Computed values

Formula	Space group	Case	Method	Result
LiPt2Cu3	Pmmm, no. 47	(113) surface plane	DFT (r2SCAN)	adsorption energy of intact H2O (r²SCAN) -0.63 eV
Ti2RuIr2Ge2	R3m, no. 160	-	DFT (r2SCAN)	net magnetization 0.00 μB/atom
WMn4Ni8Cd8	P4/m	-	DFT (r2SCAN)	average surface energy of the equilibrium crystal shape 0.82 J/m^2; fractional area of the dominant set of symmetry-equivalent faces on the Wulff polyhedron 73 %; Wulff shape flatness 1; elongation of the equilibrium crystal shape 1.99; Wulff crystal sphericity 0.83; energy of formation of a 5 nm nanocrystal 0.174 eV/atom
FeGaN2	I-42d, no. 122	-	DFT (r2SCAN)	net magnetization 0.00 μB/atom